Calculated properties

Crystal & Symmetry & System & Functional & Remark & Result \\
\hline
monoclinic ordered AgAlS$_{0.5}$Se$_{1.5}$(100) surface & C2 & d$_{slab}$ = 5.4 Å & SCAN & doubtful: it includes the strain energy of another functional's geometry & surface energy per unit area 0.83 J m-2 \\
rhombohedral Si$_{6}$C & R3m & neutral Si vacancy (V$_{Si}$) (site 10 of 12), 42-atom supercell, Si-rich conditions & DFT-LDA & doubtful: it includes the strain energy of another functional's geometry & defect formation enthalpy ΔH$_{f}$ 2.70 eV \\